Computed values

compound & symmetry & system & method & crystal density [g/cm³] & cohesive energy [eV per atom] & total density of states (TDOS) at E$_{F}$ [per eV per atom] \\
\hline
HOs$_{12}$P$_{24}$ & Pm & nonmagnetic calculation & r²SCAN & 9.38 & 5.44 & 0.128 \\